First-principles data

a-InGaZnO4 obtained at a quenching rate of 270 K ps⁻¹, O atom (bonded to 1 In, 1 Ga and 2 Zn; 3.59 Å from the defect) at an O vacancy (charge 0; the missing O was bonded to 2 In and 1 Ga; nearest metals In at 1.7 Å, In at 2.1 Å, Ga at 2.4 Å, Ga at 3.1 Å and Ga at 3.4 Å) | HSE06 on r2SCAN geometries (remark: such values missed their lab check; a learned potential made the glass; the structure isn't a minimum in HSE06) | electric quadrupole coupling constant C_Q of the O-17 nucleus: 4.52 MHz